First-principles data

DFT (PBEsol) run on Zn2SSe in P3m1, ordered, space group P3m1, 38% unlike pairs finished: length of lattice vector a = 3.885 angstrom, unit-cell edge length c = 25.46 angstrom, ρ = 4.826 g/cc, mean NN distance = 2.356 angstrom